C₁₈H₁₈N₂ [P1̄, #2]
functional: r2SCAN+rVV10
computed Eg: 2.63 eV